We ran r2SCAN on the LaCo₂GeN (110) surface (Cmcm, #63) and found that its surface energy is 1.45 J/m2.